Calculated properties

[r2SCAN+rVV10] SrAl2Se4 (space group I-4): density = 4.00 g/cm³, energy above competing phases = 58 meV/atom, cohesive energy = 4.30 eV/atom
[DFT (r2SCAN)] Lu4N2S3 (space group Pnnm): calculated band gap = 1.44 eV
[r2SCAN+rVV10] BeBO2Br (space group P21): volume = 16.3 Å³/atom
[r2SCAN+U] MnTeO5 (space group P-1, No. 2): magnetic moment = 0.00 μB/atom
[DFT (r2SCAN)] SrAuSn2 (space group Cmcm): calculated band gap = 0.00 eV
[r2SCAN+D3] LaCe3O4Cl4 (space group P4mm, No. 99): formation energy = -3.47 eV/atom
[DFT (PBE)] Tm3NiGe4 (space group P-62c, No. 190): density = 8.77 g/cm³, energy above competing phases = 64 meV/atom, states at Fermi level = 0.43 per eV per atom
[r2SCAN+rVV10] Ruddlesden–Popper Cs2PbBr4: volume = 43.8 Å³/atom
[DFT (PBE)] ScW2 (space group Fd-3m, No. 227): formation energy = 0.05 eV/atom
[hybrid DFT (HSE06)] Nd2(O2)3 (space group P6/m) (remark: 4f levels left out): calculated band gap = 4.51 eV
[DFT (PBE)] RbZn2Sb2 (space group I4/mmm): formation energy = -0.26 eV/atom
[DFT (r2SCAN)] K2NaPuF8 (space group I4/mmm, No. 139): bulk modulus = 41 GPa